Simulation summary

According to GLLB-SC, a 2D form of ordered Hf₀.₅Zr₀.₅O₂ in C2/m, monoclinic (1-layer) (remark: doubtful) has a CBM effective mass of 1.62 m_e.
At the PBEsol level, ordered AlAs₀.₂₅P₀.₇₅ in P6₃mc, hexagonal shows a CBM effective mass of 0.31 m_e.